Calculated properties

Crystal, Space group, System, Method, Remark, Result
rhombohedral Mg4KSb3, R-3m, "ε_biax = +3% in the (0001) plane, all other strains zero", DFT (PBEsol), -, "energy relative to the unstrained cell 14.15 meV/atom; mean in-plane stress, positive in tension 2.357 GPa"
orthorhombic ordered Co5Si0.5Ge0.5, Imm2, -, DFT (PBEsol), doubtful: it relaxed to a cell whose proportions differ from the given one's by over 8%, density of states within about 0.4 eV of the Fermi level 1.207 states/eV per atom; spin polarisation near the Fermi level -48.64 %; shear modulus (Hill average) 92.24 GPa; Young's modulus (Hill average) 243.7 GPa; highest zone-centre vibration of the computed cell 344.7 cm⁻¹; largest spin moment on one atom 1.349 μB
orthorhombic Hg2Cd3S4Te, Imm2, 2 GPa, r2SCAN50, -, calculated band gap 3.04 eV
Mg6CdZnS8, P4/mmm, -, HSE06 hybrid DFT, -, calculated band gap 1.25 eV
trigonal Ga3In3P4Sb2, P3m1, sheared by +1.5% between the [11-20] and [1-100] axes, HISS+SOC, doubtful: so small a gap may close between the k-points, calculated band gap 0.03 eV
monoclinic CdZn5MgSe7, Cm, -, DFT (PBEsol), -, transverse speed of sound in a polycrystal 2.155 km/s; elastic Debye temperature 250.5 K
cubic CaRaBaTeO6, F-43m, -, r2SCAN+D3(BJ), -, formation energy -2.66 eV/atom
ScSbO4, Cmmm, -, r2SCAN meta-GGA, -, formation energy -2.61 eV/atom
trigonal ordered In0.5Ga0.5Te, P3m1, "biaxial ε∥ = +1.2%, (0001) plane", HSEsol, -, calculated band gap 0.56 eV
HfZr3O8, C222, -, r2SCAN+D3(BJ)-ATM, -, electron effective mass 0.65 m_e
hexagonal MgHfB4, P6/mmm, "m/n superlattice, m = 2, n = 2", DFT (PBEsol), -, resistivity from phonons at 300 K (in the basal plane) 6.146 μΩ cm; resistivity from phonons at 300 K (along c) 25.45 μΩ cm; electron-phonon coupling constant λ 0.362; electrons' mean free path at 300 K 30.64 nm
trigonal Ag2BaS2, P-3m1, -, r2SCAN meta-GGA, without LO-TO splitting, highest zone-center phonon 255 cm-1